First-principles data

Task: estimate the DFT-LDA result for Au2InSn in R3m, No. 160.
Answer: electronic DOS in a window of about ±0.2 eV centered on the Fermi energy 0.401 states/eV per atom

Q: What does PBEsol+SOC give for SrPt2ZnIn in I-4m2, No. 119 (remark: doubtful: it includes the strain energy of another functional's geometry)?
A: The enthalpy of formation is -0.60 eV/atom.

Task: estimate the HSE result for Ca3Al2As4 in C2/c, No. 15.
Answer: volume per atom 24.3 A^3/atom

Task: estimate the HSE result for Ga3AlPAs3 in Amm2.
Answer: lowest zone-centre optic mode frequency (negative when imaginary) 65.73 1/cm